DFT results

We ran LDA on Sn₂NbZrTe₇Se (space group Pm, monoclinic) (remark: doubtful: it includes the strain energy of another functional's geometry) and found that its mixing energy relative to ZrNbSn₂Te₈ and ZrNbSn₂Se₈ in the Pm structure is -11.08 meV/atom.